DFT results

* Na3OBr [Pm-3m]: r²SCAN ΔE_f -1.56 eV/atom
* F(100) [Cmce]: r²SCAN+rVV10 surface energy per unit area 0.09 J/m²